{"formula": "monoclinic BiY₅Te₅", "sg": "C2/m", "xc": "r2SCAN+rVV10", "real permittivity ε′ at 633 nm": 7.5, "imaginary part of the dielectric function at 633 nm": 3.0}
{"formula": "orthorhombic Ni₂TaHf₃", "sg": "Fmm2", "xc": "DFT (r2SCAN)", "R(450 nm) [%]": 54, "R(550 nm) [%]": 61, "R(633 nm) [%]": 63, "R(650 nm) [%]": 63}